Compound & Space group & Case & Method & Result \\
\hline
ThZnAsN & R-3m & elements: metals & DFT-r2SCAN & energy cost of the most favourable interchange of two atoms of different species 4.17 eV \\
Pd3Te2 & P2_1/m & - & DFT-r2SCAN & total magnetic moment per atom 0.00 Bohr magnetons per atom \\